Computed values

Within GGA-PBEsol, the uranium gold antimonide UAuSb2 in P4/nmm, #129 (biaxially strained by +2% in the (001) plane) is found to have a strain normal to the (001) plane of -1.934 %.
CO6Si2 in C2, #5 (biaxially strained by +0.5% in the (001) plane) was studied in r2SCAN+D3(BJ), where its energy relative to the unstrained cell equals 0.139 meV/atom and its mean in-plane stress, positive in tension equals 0.871 GPa.